Computed values

When alpha-mercury(II) sulfide is calculated with G0W0 with the Wannier-Mott model (from r2SCAN) (remark: with the binding by the Wannier-Mott model), the calculated optical gap E_opt from G_0W_0 plus the Bethe-Salpeter equation is 2.28 eV and the energy of the lowest-lying direct excitonic state at the G₀W₀+BSE level is 2.31 eV. In the lab, it shows a band gap of 2.0 eV (red form).